Simulation summary

Q: What does r2SCAN+D4 give for a Se(Cl) center in monoclinic N5S5Cl (#15) (1 in 4)?
A: The net spin magnetization integrated over the cell is 1 μB and the largest single-site spin moment (m_max) is 0.595 μB.

Task: estimate the TASK result for a V(Ga)⁰ center in tetragonal Ga2Al3N5 (gallium aluminum nitride) (#119) (50-atom cell).
Answer: net spin magnetization integrated over the cell 2.998 μB and largest single-site spin moment (m_max) 0.567 μB

Q: What does PBEsol give for a Ru(Sn) center in L12 Pd3Sn (1 in 8) (remark: doubtful: the moment doesn't fit the electron count, so bands are partly filled on this k-mesh)?
A: The net spin magnetization integrated over the cell is 3.591 μB and the largest single-site spin moment (m_max) is 2.004 μB.

Q: What does r2SCAN+D3(BJ) give for an As(S) center (site 5 of 7) in monoclinic HfSn3S7Se (#8) (1 in 14)?
A: The net spin magnetization integrated over the cell is 1 μB and the largest single-site spin moment (m_max) is 0.433 μB.

Task: estimate the BEEF-vdW result for a Sn(In) center (site 1 of 2) in trigonal In2Al4P5As (#156) (12.5% Sn) (remark: doubtful: the moment doesn't fit the electron count, so bands are partly filled on this k-mesh).
Answer: net spin magnetization integrated over the cell 0.556 μB and largest single-site spin moment (m_max) 0.083 μB

Q: What does LAK give for Sb substituting for Pd (site 2 of 2) in Ba2CaPd3O6 (Fmmm) (1 in 6)?
A: The net spin magnetization integrated over the cell is 1 μB and the largest single-site spin moment (m_max) is 0.687 μB.

Q: What does HSE06 give for a V(Pt)⁰ center (site 1 of 5) in tetragonal Ta-Fe-Pt compound TaFePt14 (#123) (32-atom cell)?
A: The net spin magnetization integrated over the cell is 15.3 μB and the largest single-site spin moment (m_max) is 3.850 μB.

Task: estimate the PBEsol result for a neutral La interstitial in Ba2La2ZnW2O12 (R-3) (38-atom cell).
Answer: net spin magnetization integrated over the cell 1 μB and largest single-site spin moment (m_max) 0.203 μB

Q: What does BLYP give for a V(Sc)⁰ center in rhombohedral ScZn2SbO6 (#146) (40-atom cell)?
A: The net spin magnetization integrated over the cell is 3 μB and the largest single-site spin moment (m_max) is 0.230 μB.

Task: estimate the PBEsol result for a F(O) center (site 1 of 3) in triclinic CuB2SnO6 (#2) (1 in 18).
Answer: net spin magnetization integrated over the cell 2 μB and largest single-site spin moment (m_max) 0.501 μB

Q: What does r2SCAN give for a Cr(Al) center (site 2 of 3) in orthorhombic Al4CO4 (#36) (1 in 24)?
A: The net spin magnetization integrated over the cell is 3 μB and the largest single-site spin moment (m_max) is 2.473 μB.

Task: estimate the r2SCAN+D3(BJ)-ATM result for a V(Ca)⁰ center in rhombohedral CaIn2TiO6 (calcium indium titanium oxide) (#146) (40-atom cell).
Answer: net spin magnetization integrated over the cell 2 μB and largest single-site spin moment (m_max) 0.371 μB

Task: estimate the PBEsol result for a Cr(Si) center (site 3 of 3) in δ-SrSiO3 (1 in 6).
Answer: net spin magnetization integrated over the cell 2 μB and largest single-site spin moment (m_max) 1.476 μB

Task: estimate the LDA (VWN) result for a V(Ca)⁰ center in cubic NaCaCoH6 (sodium calcium cobalt hydride) (#216) (36-atom cell).
Answer: net spin magnetization integrated over the cell 2 μB and largest single-site spin moment (m_max) 0.519 μB

Q: What does PBEsol give for a Ru(Ga) center (site 2 of 2) in monoclinic CaGa4O7 (calcium gallium oxide) (#15) (1 in 16)?
A: The net spin magnetization integrated over the cell is 1 μB.

Task: estimate the r2SCAN+rVV10 result for a N(O) center in rhombohedral LuGaB2O6 (#148) (8.33% N).
Answer: net spin magnetization integrated over the cell 1 μB and largest single-site spin moment (m_max) 0.504 μB